## CdNi$_4$Tb (space group F$\bar{4}$3m)
r2SCAN results
states at the Fermi level: 0.49 per eV per atom

## C$_3$CrLa$_2$W (space group Cm)
r2SCAN results
states at the Fermi level: 0.45 per eV per atom

## Gd$_2$NiPt$_2$Sn$_3$Y (space group Amm2)
r2SCAN results
states at the Fermi level: 0.29 per eV per atom

## PdPt5Sb2 (space group Pbam)
r2SCAN results
states at the Fermi level: 0.47 per eV per atom

## Ga$_{10}$La$_2$Pd (space group I4/mmm)
r2SCAN results
states at the Fermi level: 0.24 per eV per atom

## CaLa$_3$Sn$_{12}$ (space group P4/mmm)
r2SCAN results
states at the Fermi level: 0.57 per eV per atom

## Au$_6$MnZr (space group C2/m)
r2SCAN results
states at the Fermi level: 0.36 per eV per atom

## As$_2$NiY$_2$ (space group P6$_3$/mmc)
r2SCAN results
states at the Fermi level: 0.24 per eV per atom

## BLaPt$_3$ (space group P4mm)
r2SCAN results
states at the Fermi level: 0.11 per eV per atom

## Al$_2$CY$_6$ (space group Fm$\bar{3}$m)
r2SCAN results
states at the Fermi level: 0.76 per eV per atom

## Sc2AgZn6 (space group P6/mmm)
r2SCAN results
states at the Fermi level: 0.50 per eV per atom

## PSSc (space group Pnma)
r2SCAN results
states at the Fermi level: 0.043 per eV per atom

## ordered In$_{3.75}$Ga$_{0.25}$Bi (space group P4/mmm)
r²SCAN+rVV10 results
states at the Fermi level: 0.45 per eV per atom

## Pt$_3$Ta$_2$Zn (space group P4/mmm)
r2SCAN results
states at the Fermi level: 0.41 per eV per atom

## LaRh$_2$Zn$_4$ (space group P4$_2$/mnm)
r2SCAN results
states at the Fermi level: 0.35 per eV per atom

## O3-type NaS$_2$V
r2SCAN results
states at the Fermi level: 0.15 per eV per atom

## Co$_2$FeSb$_2$Sc (space group Pmn2$_1$)
r2SCAN results
states at the Fermi level: 0.27 per eV per atom

## NdPt$_2$Si$_2$ (space group P4/nmm)
r2SCAN results
states at the Fermi level: 0.45 per eV per atom

## Ba$_3$Ga$_8$Pd$_3$ (space group Immm)
r2SCAN results
states at the Fermi level: 0.26 per eV per atom

## BiRhSc (space group F$\bar{4}$3m)
r2SCAN results
states at the Fermi level: 0.86 per eV per atom

## AgAu$_2$MgSr (space group I$\bar{4}$m2)
r2SCAN results
states at the Fermi level: 0.35 per eV per atom

## BaCuGe2 (space group R-3m)
r2SCAN results
states at the Fermi level: 0.30 per eV per atom

## LaNi9Si4 (space group I4/mcm)
r2SCAN results
states at the Fermi level: 0.68 per eV per atom

## CrSe$_8$V$_3$ (space group R$\bar{3}$m)
r²SCAN+rVV10 results
states at the Fermi level: 0.56 per eV per atom